DFT results

1. ZrO2 (P42/nmc): HSE06 total magnetic moment per atom 0.00 Bohr magnetons per atom